Calculated properties

palladium at the (11-22)[1-100] symmetric tilt grain boundary in hcp ruthenium, A = 0.95 nm² per solute by RPBE (remark: the same calculation in r2SCAN missed its lab check) => segregation energy from a substitutional site in bulk Ru (negative if bound) (most stable site) -0.24 eV